First-principles data

When NdCdSn (I4/mmm) is calculated with r2SCAN, with independent particles, the film extinction coefficient at 193 nm is 2.18, the refractive index n of the film at 193 nm is 0.91 and the thickness giving an optical density (OD) of 3 at a wavelength of 193 nm is 52 nm.

We ran r2SCAN on barium tetragermanate-type BaSi4O9 (P321) and found that its bulk modulus K is 121 GPa.

When the (210) surface of Pr2Ga (Pnma) is calculated with r2SCAN+rVV10, the workfunction is 3.28 eV.

We ran r2SCAN on sulvanite-type Cu3VTe4 (P-43m) (temperature: 900, carriers: electrons, doping: 19) and found that its AMSET-calculated n-type mobility at 900 K along the axis with the second-highest mobility is 5 cm²/(V s), its polar optical phonon (POP) fraction of intrinsic electron scattering at 900 K is 82 %, its 1/τ_POP (electrons, pure crystal, 900 K) is 78.7 per ps, its μn from AMSET at 900 K and 10¹⁹ electrons/cm³ is 4 cm²/(V s), its σ (AMSET, ne = 10¹⁹ cm⁻³, T = 900 K) is 7 S/cm and its AMSET power factor at 900 K and optimal electron doping along the most favourable axis is 30.9 μW/(cm K²).

When V2BC (Cmcm) is calculated with PBEsol, the magnetic moment is 0.00 μ_B/atom.

When ordered HgTe0.25S0.75 (I-42m) is calculated with r2SCAN+rVV10, the magnetic moment is 0.00 μ_B/atom.

When the (101) surface of defect chalcopyrite CdIn2Se4 (I-4) is calculated with r2SCAN+rVV10, the γ_surf is 0.66 J/m^2.

We ran PBEsol on the NiAs-type PdTe(10-10) surface and found that its workfunction is 4.81 eV.